First-principles data

MgCrRh14 in P4/mmm by r2SCAN meta-GGA → average QTAIM charge of Mg 1.61 e, average QTAIM charge of Cr 1.01 e, average QTAIM charge of Rh -0.19 e
C11H17Br2InN4OS in P-1, No. 2 by r²SCAN+rVV10 → average QTAIM charge of N -1.05 e, average QTAIM charge of H 0.09 e, average QTAIM charge of In 1.65 e, average QTAIM charge of C 0.34 e, average QTAIM charge of O -1.20 e, average QTAIM charge of S -0.27 e
MnNi12Ga3 in P4/mmm by r2SCAN meta-GGA → average QTAIM charge of Mn 0.69 e, average QTAIM charge of Ni -0.17 e, average QTAIM charge of Ga 0.45 e
ZnIn4Ga3 in C2/m, No. 12 by r2SCAN meta-GGA → average QTAIM charge of Zn 0.05 e, average QTAIM charge of In 0.13 e, average QTAIM charge of Ga -0.19 e
ZnGa8 in I4/mmm, No. 139 by r2SCAN meta-GGA → average QTAIM charge of Zn 0.04 e, average QTAIM charge of Ga -0.01 e
CsV2AsO8 in P-3, No. 147 by r2SCAN meta-GGA → average QTAIM charge of Cs 0.92 e, average QTAIM charge of V 2.28 e, average QTAIM charge of As 3.00 e, average QTAIM charge of O -1.06 e
LaMg3Rh in P2_1/m, No. 11 by r2SCAN meta-GGA → average QTAIM charge of La 1.17 e, average QTAIM charge of Mg 0.67 e, average QTAIM charge of Rh -3.18 e
Ga2SbTe4 in P4/nnc by r²SCAN+rVV10 → average QTAIM charge of Ga 0.69 e, average QTAIM charge of Sb 0.49 e, average QTAIM charge of Te -0.47 e